Crystal, Symmetry, Case, Method, Remark, Result, experiment
InN, #216, "(110) facet, 7.1-Å-thick slab", LDA, -, electron affinity 4.99 eV, InN (P63mc): electron affinity = 5.7 eV
GaBNAs, #31, -, PBEsol, -, atomic volume 12.6 Å³/atom, -
MnTe2, #205, -, PBE, -, unit-cell parameter a 6.678 Å, a = 6.94 Å (cP12)
Ta2O5, #59, "(010) facet, 6.5-Å-thick slab", vdW-DF, -, electron affinity 3.49 eV, Ta2O5 (phase not stated): electron affinity = 3.2 eV
HfSiO4, I41md, -, PBE, doubtful: it includes the strain energy of another functional's geometry, energy relative to the composition-weighted average of SiO2 and HfO2 in their P42/mnm forms 160.0 meV/atom, -
InGa5Te6, #8, "two-dimensional crystal, layer number N = 1", optB88-vdW, -, electron affinity 3.71 eV, -
TiBi2AlO6, #148, "(11-20) facet, 5.5-Å-thick slab", PBEsol, -, IP 3.59 eV, -
LaCo2Ge2, #139, -, PBE, -, average DOS within approximately ±0.2 eV of the Fermi level 0.894 states/eV per atom, -
rock-salt RbBr, -, "(110) facet, 19.4-Å-thick slab", r2SCAN, -, electron affinity 1.24 eV, -
Bi2Te3, #166, "two-dimensional crystal, layer number N = 1", LDA, -, electron affinity 4.51 eV, Bi2Te3 (R-3m): electron affinity = 5.2 eV
Sn3Ge3SeS2Te3, Cm, "(010) surface, 6.2 Å film", HSE06@PBE, -, IP 4.71 eV, -
TiSi, -, "(010) slab, ≈8 Å thick, Ti → Nb substitution at the outermost Ti sites", PBEsol, -, average DOS within approximately ±0.2 eV of the Fermi level 0.790 states/eV per atom, -